substitutional Ag at the Rh site of the Σ5 (310)[001] symmetric tilt grain boundary in CsCl-type RhAl, Rh substitutional site, 2.1 Å off the boundary plane, 1 solute/0.84 nm² / r²SCAN (remark: not checked against measurements) / segregation energy relative to a substitutional site in bulk RhAl (negative = favorable segregation) -0.77 eV